formula, system, method, remark, result
crystalline InGaZnO4 (R3m) at a substitutional Y doping level of 1.4×10²¹/cm³ (Zn-site fraction 11.1%), "crystal with separate Ga and Zn layers, neutral dopants in a periodic supercell, undoped r2SCAN lattice parameters, without SOC", TASK on r²SCAN geometries, not checked against measurements, "relative band velocity at E_F (doped/undoped, with the dopant-array band-folding correction) 1; spectral weight of the unfolded band at the Fermi surface 97 %; fraction of the band's weight on yttrium at the Fermi surface 0.9 %; fraction of the band on the replaced host atom prior to doping, at the Fermi surface 0.8 %"
titanium-doped silicon (Fd-3m) with a substitutional dopant concentration of 7.7×10²⁰ cm⁻³ (1.56 at.%), "periodic dopants in the neutral charge state, lattice vectors of the r2SCAN-relaxed undoped host, spin-orbit effects omitted", HSE06 on r²SCAN geometries, not checked against measurements, "conduction band velocity renormalization v/v_undoped at the nominal Fermi level for one electron per dopant (corrected for Brillouin-zone folding) 0.85; unfolded conduction-band spectral weight at the Fermi level expected for one electron per dopant 58 %; Ti character of the conduction band at the Fermi level corresponding to one electron per dopant 36 %; contribution of the replaced host atom to the conduction band before doping, at the Fermi level for one electron per dopant 1.6 %"
GaAlAs2 (P-4m2) with a substitutional Mg concentration of 3.4×10²⁰/cm³ (3.12% of Ga lattice sites), "periodically doped ordered alloy, neutral impurities, r2SCAN cell parameters from before doping, excluding SOC", DFT-r2SCAN, not checked against measurements, "relative band velocity at E_F (doped/undoped, with the dopant-array band-folding correction) 0.94; spectral weight of the unfolded band at the Fermi surface 93 %; fraction of the band's weight on magnesium at the Fermi surface 0.5 %; fraction of the band on the replaced host atom prior to doping, at the Fermi surface 0.4 %"
"C-substituted BAs (F-43m, B-site dopant fraction 6.25%, dopant concentration 2.3×10²¹ cm⁻³)", "periodic dopants in the neutral charge state, lattice vectors of the r2SCAN-relaxed undoped host, spin-orbit effects omitted", HSE06 on r²SCAN geometries, not checked against measurements; the band is ill-defined at some k-points, "relative band velocity at E_F (doped/undoped, with the dopant-array band-folding correction) 0.93; spectral weight of the unfolded band at the Fermi surface 74 %; fraction of the band's weight on carbon at the Fermi surface 11 %; fraction of the band on the replaced host atom prior to doping, at the Fermi surface 2.8 %"
"silicon-doped cubic BN (space group F-43m), 6.25% B-site substitution, 5.3×10²¹ cm⁻³", "periodic dopants in the neutral charge state, lattice vectors of the r2SCAN-relaxed undoped host, spin-orbit effects omitted", LAK on r²SCAN geometries, not checked against measurements, "relative band velocity at E_F (doped/undoped, with the dopant-array band-folding correction) 1.04; spectral weight of the unfolded band at the Fermi surface 95 %; fraction of the band's weight on silicon at the Fermi surface 14 %; fraction of the band on the replaced host atom prior to doping, at the Fermi surface 4.2 %"
MgZnO2 (Pmc21) with Ga on 6.25% of the Zn sites (1.3×10²¹ cm⁻³), "ordered alloy, periodic array of neutral dopants, at the undoped r2SCAN lattice, no spin-orbit coupling", TASK on r²SCAN geometries, not checked against measurements, "relative band velocity at E_F (doped/undoped, with the dopant-array band-folding correction) 1.01; spectral weight of the unfolded band at the Fermi surface 97 %; fraction of the band's weight on gallium at the Fermi surface 5.0 %; fraction of the band on the replaced host atom prior to doping, at the Fermi surface 2.1 %"
2H-MoS2 (space group P63/mmc) with O replacing 1% of the S atoms (3.7×10²⁰ cm⁻³), "bulk layered compound, periodic impurities in the neutral charge state, lattice vectors from r2SCAN+rVV10 before doping, SOC off", LAK on r²SCAN+rVV10 geometries, not checked against measurements, "conduction band velocity renormalization v/v_undoped at the nominal Fermi level for one electron per dopant (corrected for Brillouin-zone folding) 0.97; unfolded conduction-band spectral weight at the Fermi level expected for one electron per dopant 98 %; O character of the conduction band at the Fermi level corresponding to one electron per dopant 0.2 %; contribution of the replaced host atom to the conduction band before doping, at the Fermi level for one electron per dopant 0.3 %"
arsenic-doped ZnTe (F-43m) with a dopant concentration of 5.6×10²⁰ atoms/cm³ (3.12% of the tellurium replaced), "periodic dopant array, charge state q = 0, cell fixed to the undoped r2SCAN+rVV10 lattice, no SOC", LAK on r²SCAN geometries, not checked against measurements, "relative band velocity at E_F (doped/undoped, with the dopant-array band-folding correction) 0.98; spectral weight of the unfolded band at the Fermi surface 94 %; fraction of the band's weight on arsenic at the Fermi surface 4.9 %; fraction of the band on the replaced host atom prior to doping, at the Fermi surface 2.6 %"
InAlP2 (P-4m2) with a substitutional Cd concentration of 6.8×10²⁰/cm³ (6.25% of Al lattice sites), "periodically doped ordered alloy, neutral impurities, r2SCAN cell parameters from before doping, excluding SOC", DFT-r2SCAN, not checked against measurements, "relative band velocity at E_F (doped/undoped, with the dopant-array band-folding correction) 0.93; spectral weight of the unfolded band at the Fermi surface 73 %; fraction of the band's weight on cadmium at the Fermi surface 4.3 %; fraction of the band on the replaced host atom prior to doping, at the Fermi surface 0.3 %"
"silicon-doped Ga2O3 in the α (R-3c) phase (Si on 3.12% of Ga sites, 1.3×10²¹ Si atoms per cm³)", "periodic dopants in the neutral charge state, lattice vectors of the r2SCAN-relaxed undoped host, spin-orbit effects omitted", LAK on r²SCAN geometries, not checked against measurements, "relative band velocity at E_F (doped/undoped, with the dopant-array band-folding correction) 0.99; spectral weight of the unfolded band at the Fermi surface 99 %; fraction of the band's weight on silicon at the Fermi surface 0.8 %; fraction of the band on the replaced host atom prior to doping, at the Fermi surface 1.7 %"
"Zr-substituted rutile GeO2 (P42/mnm) ([Zr] = 1.5×10²¹ cm⁻³, 4.17% of Ge sites)", "periodic dopants in the neutral charge state, lattice vectors of the r2SCAN-relaxed undoped host, spin-orbit effects omitted", TASK on r²SCAN geometries, not checked against measurements, "conduction band velocity renormalization v/v_undoped at the nominal Fermi level for one electron per dopant (corrected for Brillouin-zone folding) 0.88; unfolded conduction-band spectral weight at the Fermi level expected for one electron per dopant 87 %; Zr character of the conduction band at the Fermi level corresponding to one electron per dopant 4.1 %; contribution of the replaced host atom to the conduction band before doping, at the Fermi level for one electron per dopant 2.4 %"
Zn2SnO4 (P4122) with Al on 6.25% of the Zn sites (1.5×10²¹ cm⁻³), "periodic array of neutral dopants, site beside 6 O, at the undoped r2SCAN lattice, site symmetry 2, no spin-orbit coupling", DFT-r2SCAN, not checked against measurements, "relative band velocity at E_F (doped/undoped, with the dopant-array band-folding correction) 0.98; spectral weight of the unfolded band at the Fermi surface 98 %; fraction of the band's weight on aluminum at the Fermi surface 0.5 %; fraction of the band on the replaced host atom prior to doping, at the Fermi surface 1.1 %"
"In2O3:Br (Ia-3, [Br] = 9.5×10²⁰ cm⁻³, 2.08% of O sites)", "periodic dopants in the neutral charge state, lattice vectors of the r2SCAN-relaxed undoped host, spin-orbit effects omitted", LAK on r²SCAN geometries, not checked against measurements, "relative band velocity at E_F (doped/undoped, with the dopant-array band-folding correction) 0.99; spectral weight of the unfolded band at the Fermi surface 97 %; fraction of the band's weight on bromine at the Fermi surface 1.0 %; fraction of the band on the replaced host atom prior to doping, at the Fermi surface 0.9 %"
"Ta-doped MgZnO2 (Pmc2₁), 6.25% Ta_Zn, 1.3×10²¹ cm⁻³", "ordered alloy, neutral dopants (periodic supercell), pristine r2SCAN lattice, site symmetry C_s, spin-orbit coupling excluded", HSE06 on r²SCAN geometries, "not checked against measurements; another form is close in energy, and other methods may prefer it; its carriers are neither clearly free nor bound", "conduction band velocity renormalization v/v_undoped at the nominal Fermi level for one electron per dopant (corrected for Brillouin-zone folding) 0.84; unfolded conduction-band spectral weight at the Fermi level expected for one electron per dopant 67 %; Ta character of the conduction band at the Fermi level corresponding to one electron per dopant 13 %; contribution of the replaced host atom to the conduction band before doping, at the Fermi level for one electron per dopant 1.9 %"